Calculated properties

With r²SCAN+rVV10, we obtain for the etch step (*O)SiF2(CH3) + H2O(g) → *OH + SiF2(CH3)(OH)(g) (H2O breaking the last Si-O back bond) on OH-terminated SiO2(101) (α-cristobalite, single silanols, 4.9 OH nm⁻²) (supercell cross-section 1.63 nm²) (remark: this method missed its lab check on barriers) an activation energy from the adsorbed state of 1.55 eV, a barrier height relative to the separated reactants of 0.84 eV and a backward activation energy E_a,b (adsorbed products as reference) of 1.22 eV.